- GeAs2Te4 in R-3m, V_Te, site 6c at 0 0 0.13, in the growth that favours it most: r²SCAN+rVV10 with HSE06 band edges (remark: further charges may be stable) formation energy (EF = Eg/2) 1.41 eV
- copper germanate (CuGeO3) in R-3, (10-11) surface, Cu termination above 2 O, from the bulk band edges: DFT-r2SCAN CBM depth below vacuum 4.88 eV